Simulation summary

r2SCAN+rVV10 gives monoclinic KSnCl3 [P2_1/m, no. 11] a calculated energy gap of 3.10 eV. DFT-r2SCAN gives tetragonal AcNbO4 [I4_1/a, no. 88] a net spin moment of 0.00 Bohr magnetons per atom. DFT-r2SCAN predicts that Ag2CoSe2 [Ibam] has a FM stabilisation energy against the most favourable competing order of -96 meV per magnetic atom. DFT-r2SCAN predicts that trigonal YRh2O6 [P-31m, no. 162] has a ΔEf of -1.64 eV/atom. DFT-r2SCAN gives monoclinic Ca3P3N7 [Cc, no. 9] a volume per atom of 12.4 Å3/atom. the Wannier-Mott model (on r2SCAN's masses and permittivity) gives orthorhombic Ca2WPN5 [Pmc2_1, no. 26] (remark: by the Wannier-Mott model) a calculated exciton binding energy included in the optical gap of 0.17 eV. DFT-r2SCAN predicts that CdAu2F8 [P422] has a ΔEf of -1.52 eV/atom. DFT-r2SCAN gives cubic IrCuBe2 [Fm-3m, no. 225] a bulk modulus K of 208 GPa. PBE0 predicts that K2ThF6 [P-31m] has a volume per atom of 20.9 Å3/atom. G₀W₀@r2SCAN gives MgAl2TiO6 [R3] an offset of the lowest direct bandgap above the fundamental bandgap in one-shot GW before excitonic corrections of 0.05 eV. r2SCAN+rVV10 predicts that rhombohedral PbCdF6 [R-3, no. 148] has a crystal density of 7.60 g/cm³, an energy relative to competing phases of 107 meV/atom and an E_coh per atom of 3.38 eV/atom. DFT-HSE06 predicts that Cs2LiGaF6 [P-3m1] has a calculated minimum direct band gap of 8.81 eV. DFT-PBE gives Ga5As3Te3 [P31m] a volume per atom of 27.5 Å3/atom. r2SCAN+rVV10 predicts that monoclinic Y3RhTe4 [Cc, no. 9] has a net spin moment of 0.00 Bohr magnetons per atom. DFT-r2SCAN gives tetragonal SrEuRu4P4 [P4/mmm, no. 123] a bulk modulus K of 95 GPa. DFT-PBE predicts that Cs2AgCrCl6 [R-3m] has a ΔEf of -1.43 eV/atom. DFT-r2SCAN predicts that ThCoAl [Pnma] (no spin) has a ΔEf of -0.35 eV/atom. DFT-PBE gives trigonal ordered Ba0.5Ca0.5AuGe [P-3m1, no. 164] a net spin moment of 0.00 Bohr magnetons per atom. r2SCAN+rVV10 predicts that monoclinic Rb3(OH)3·2H2O [Pm, no. 6] has a net spin moment of 0.00 Bohr magnetons per atom. DFT-r2SCAN gives U2Ru2Sn [P4/mbm] a volume per atom of 20.2 Å3/atom. PBEsol+U+V (U and V by linear response) gives BiI3-type VBr3 (element: V) a PBEsol+U+V band gap of 2.28 eV. r2SCAN+rVV10 predicts that RbAlTi2O6 [Cmcm] has a volume per atom of 13.3 Å3/atom. DFT-r2SCAN predicts that orthorhombic InTaO4 [P2_12_12, no. 18] has a net spin moment of 0.00 Bohr magnetons per atom. DFT-r2SCAN predicts that tetragonal Mo2BH [I4/mcm, no. 140] has a G of 138 GPa and an elastic modulus (E) of 357 GPa.